Compound, System, Functional, Remark, Molecular ΔE_ads (negative for binding) [eV]
amorphous Al2O3 with 7.2 OH per nm², "SiCl4 adsorbed, 1.11 nm² cell", r2SCAN+rVV10, not checked against measurements; includes a surface proton's move; one patch of a glass that a learned potential made; the slab has a lower form, -0.92
amorphous SiO2 with 4.1 OH per 100 Å² of surface, "MoOF4 adsorbed on a full inhibitor layer of acetic acid (bound by AcOH + OH* → C2H3O2* + H2O; 3.4 per nm²), less one molecule per cell,, 1.45 nm² cell", rev-vdW-DF2//r2SCAN+rVV10, not checked against measurements; one patch of a glass that a learned potential made; the slab has a lower form, -0.82
amorphous InGaZnO4 with 6.9 OH per nm², "HfCl4 adsorbed on a full inhibitor layer of aniline (bound by aniline + OH* → C6H6N* + H2O; 4.3 per nm²), 1.16 nm² cell", rev-vdW-DF2//r2SCAN+rVV10, not checked against measurements; one patch of a glass that a learned potential made; the slab has a lower form, -0.44
"Cu2O(100) with 5.6 bridging OH per nm² (a model of copper's native oxide), carrying the product of Ru(EtCp)2 → C14H17Ru* + H* (by C-H scission, and then H2O leaves to the gas, taking the surface's OH with it)", "H2 adsorbed, 1.43 nm² cell", r2SCAN+rVV10, not checked against measurements; the precursor's own reaction is doubtful; the reference surface relaxed to a lower form, -0.10
clean (111) surface of copper, "bis(diethylamino)silane adsorbed, 1.48 nm² cell", optB88-vdW//r2SCAN+rVV10, not checked against measurements, -1.20
clean (110) surface of molybdenum, "CF3C2H4SH adsorbed, 1.12 nm² cell", RPBE//r2SCAN+rVV10, not checked against measurements, -0.75
clean TiN(100), "bis(tert-butylimido)bis(dimethylamido)molybdenum adsorbed on a full inhibitor layer of aniline (bound by aniline → C6H6N* + ½ H2; 4.5 per nm²), 1.78 nm² cell", rev-vdW-DF2//r2SCAN+rVV10, not checked against measurements; its electronic state is in doubt, -0.62
amorphous Ta2O5 with 4.7 OH per 100 Å² of surface, "tetrakis(dimethylamido)hafnium adsorbed on a full inhibitor layer of acetic acid (bound by AcOH + OH* → C2H3O2* + H2O; 3.9 per nm²), less one molecule per cell,, 1.27 nm² cell", HSE06-D3(BJ)//r2SCAN+rVV10, not checked against measurements; one patch of a glass that a learned potential made; the slab has a lower form, -1.52
bare W(110), "methoxo(methyl)bis(methylcyclopentadienyl)hafnium adsorbed on a full inhibitor layer of trimethoxy(propyl)silane (bound by Si(nPr)(OMe)3 → SiC5H13O2* + CH2O* + ½ H2; 2.0 per nm²), 1.48 nm² cell", r2SCAN+rVV10, not checked against measurements, -1.12
amorphous HfO2 with 6.7 OH per 100 Å² of surface, "(cyclopentadienyl)tris(dimethylamido)hafnium adsorbed on a full inhibitor layer of 2,2,6,6-tetramethyl-3,5-heptanedione (enol) (bound by Hthd + OH* → C11H19O2* + H2O; 1.7 per nm²), less one molecule per cell,, 1.19 nm² cell", ωB97M-V//r2SCAN+rVV10, not checked against measurements; one patch of a glass that a learned potential made, -1.32
bare Ru(0001), "tetrakis(ethylmethylamido)hafnium adsorbed on a full inhibitor layer of acetic acid (bound by AcOH → C2H3O2* + ½ H2; 7.6 per nm²), 1.57 nm² cell", optB88-vdW//r2SCAN+rVV10, "not checked against measurements; the inhibitors move aside, over an unknown barrier", -0.92
amorphous TiO2 with 4.1 OH per 100 Å² of surface, "trichloro(cyclopentadienyl)hafnium adsorbed, 1.46 nm² cell", optB88-vdW//r2SCAN+rVV10, not checked against measurements; one patch of a glass that a learned potential made, -1.70
amorphous Si3N4 with 4.3 NH2 and 4.3 NH per nm², "methoxo(methyl)bis(methylcyclopentadienyl)hafnium adsorbed on a full inhibitor layer of acetic acid (bound by AcOH + NH2* → C2H3O2* + NH3; 4.3 per nm²), less one molecule per cell,, 1.16 nm² cell", ωB97M-V//r2SCAN+rVV10, not checked against measurements; one patch of a glass that a learned potential made; the slab has a lower form, -1.22
"amorphous WO3 surface bearing 4.1 OH groups per square nanometer, a model of the native oxide on W metal", "bis(acetylacetonato)dioxomolybdenum adsorbed, 1.46 nm² cell", ωB97M-V//r2SCAN+rVV10, not checked against measurements; one patch of a glass that a learned potential made, -1.40
"Ge(100)-(2×1), with one H on each dimer atom", "SnCl4 adsorbed, 1.28 nm² cell", HSE06-D3(BJ)//r2SCAN+rVV10, not checked against measurements, -0.64
wurtzite CoO(0001) with 5.7 bridging OH per nm² (a model of cobalt's native oxide), "tetrakis(dimethylamido)molybdenum adsorbed, 1.40 nm² cell", r2SCAN+rVV10, not checked against measurements; an electron probably moves on adsorption; includes a rearrangement of the surface, -2.00